| compound | space group | case | theory | remark | result |
|---|---|---|---|---|---|
| CH2OH* → CH2* + OH* on Co/Si-terminated CoSi2(110) | - | - | optB88-vdW//rev-vdW-DF2 | the same calculation in rev-vdW-DF2 missed its lab check | activation energy from the adsorbed reactant 0.39 eV |
| reaction Si3H8* → SiH3SiH2* + SiH3* on Ni/Si-terminated NiSi(111) precovered with 1.9 dmap per nm² | - | 1.54 nm² cell, dmap: 1-dimethylamino-2-propoxide | RPBE//rev-vdW-DF2 | not checked against measurements; an adsorbed state may be short-lived; it may split as it lands; the layer has a lower arrangement that the search missed | energy of reaction with all species adsorbed separately -0.71 eV |
| CH2CHCH adsorbed on Ni-terminated δ-Ni2Si(100) (axes b < a < c) precovered with 8.6 SiCl per nm² | - | 1.05 nm² cell | r2SCAN+rVV10//rev-vdW-DF2 | the same calculation in rev-vdW-DF2 missed its lab check on clean surfaces; the surface itself rearranges; the layer rearranges into a higher form than its reference, and a lower one may exist; the layer has a lower arrangement that the search missed | energy of formation from CH4(g) and H2(g) 6.64 eV; shift in adsorption energy vs. the clean surface (positive if weaker) 3.59 eV |
| additional O atom in a-Ni55W45 | - | mean over sampled cells, zero-point vibrations neglected | RPBE on rescaled r2SCAN geometries | not checked against measurements; a cell of the glass isn't fully settled; the settled glass's own saddles weren't calculated, which makes the barrier unsure; for H in metallic glasses such barriers are mostly above the measured ones; a learned potential made the glass | per-atom permeation barrier with respect to gaseous triplet O2 0.03 eV |
| a-Si3N4 surface (4.3 NH2 nm⁻², 4.3 NH nm⁻²) | - | band of the symmetric N-H stretch of NH2 bonded to Si (2 modes per cell) at the reacting site before the step N-H* + HfCl4 → N-HfCl3* + HCl, lateral cell size 1.2 nm² | rev-vdW-DF2 | such values missed their lab check in r2SCAN+rVV10; one small patch, and a learned potential made the glass | harmonic band position averaged over modes with intensities as weights 3384 cm^-1 |
| AlN, layered hexagonal, buckling suppressed by constraint, cation-site dopants Mg (16.7%) and Si (16.7%) | - | ε_xx = ε_yy = +3% referred to the wurtzite phase's (0001) plane, one SQS realization, Al32Mg8Si8N48 | PBEsol | the same calculation in HSE06 missed its lab check | calculated bandgap (counting any defect levels) 2.83 eV |
| OH- and H-covered (10-10) face of AlN (one OH on each topmost aluminum, one H on each topmost nitrogen) | - | etch step *Al + *NH + HF(g) + H2O(g) → *Al-F + *NH-H + H2O(g) (HF splitting its H-F bond over Al and NH, with H2O as the proton's relay), periodic slab with a lateral area of 0.93 nm² | HSE06-D3(BJ)//r2SCAN+rVV10 | not checked against measurements; other bonds change too; the surface is metastable, as it has a lower form | ΔE (separated reactants → separated products) -0.73 eV |
| molybdenum | No. 229 | Mg_Mo-C_i pair, 2.24 Å pair in a 108-site cell, 4 host atoms common to both first shells, C–Mo coordination number 5 | r²SCAN | not checked against measurements; the interaction reaches far, so further shells and periodic images may matter | binding energy of the complex (positive if association is favoured) 0.173 eV |
| hexafluorobutadiene adsorbed on Si0.5Ge0.5(100)-(2×1), with one Cl on each dimer atom | - | coverage 0.82 × 10¹⁴ cm⁻², molecular state | ωB97M-V//r2SCAN+rVV10 | not checked against measurements; one random arrangement of the alloy | adsorbate binding energy E_b (more negative = stronger binding) -0.34 eV |
| amorphous In-Ga-Zn oxide (In:Ga:Zn = 1:1:2) | - | O atom (bonded to 1 In, 1 Ga and 2 Zn; 2.76 Å from the defect) at two interstitial H from a split H2 (charge 0; as one H on metal and a hydroxyl; the metals nearest to either H are Zn at 1.6 Å, Zn at 2.5 Å, In at 2.6 Å, In at 2.6 Å and In at 2.8 Å) | HSE06 on r2SCAN geometries | such values missed their lab check; a learned potential made the glass | C_Q(¹⁷O) -2.90 MHz |
| zinc selenide | - | Al–vacancy complex (Al_Zn–V_Zn), charge -1, Cs symmetry, local vibrational mode: the 3rd highest of 3 | PBEsol at r2SCAN's lattice | - | ω_harm (64-site cell, 1 k-point) 325 cm^-1 |
| non-crystalline In-Zn oxide of metal composition In:Zn = 1:2 | - | O atom (bonded to 1 In and 3 Zn; 2.42 Å from the defect) at an O vacancy (charge +2; the missing O was bonded to 4 Zn; nearest metals Zn at 2.0 Å, Zn at 2.4 Å, Zn at 2.8 Å, Zn at 2.8 Å and Zn at 3.1 Å) | LAK on r2SCAN geometries | such values missed their lab check; a learned potential made the glass; includes a lasting rearrangement of the glass | C_Q(¹⁷O) 3.95 MHz |